Calculated properties

compound; symmetry; case; theory; remark; result
Bi2HgHf6; P-62m; -; rMGGAC; -; density of states within about 0.4 eV of the Fermi energy 0.486 states/eV per atom
Nb4Ba5LiO15; R-3m; N_O (site 1 of 3), 1 in every 15 substituted; DFT-PBEsol; -; density of states within about 0.4 eV of the Fermi energy 0.000 states/eV per atom
In3Pt2; P-3m1; Mo_In (6-fold site), 1 in every 18 substituted; DFT-PBEsol; -; "density of states within about 0.4 eV of the Fermi energy 0.356 states/eV per atom; spin polarization near the Fermi level 15.70 %; total spin moment ms of the cell 2.512 μ_B; maximum local spin moment 1.855 μ_B"
Sc2MnGe2; P4/mbm; Cu substituting for Mn, 1 in 6; DFT-HSE06; not the ground state; "density of states within about 0.4 eV of the Fermi energy 0.348 states/eV per atom; spin polarization near the Fermi level -6.53 %; total spin moment ms of the cell 21.76 μ_B; maximum local spin moment 4.352 μ_B"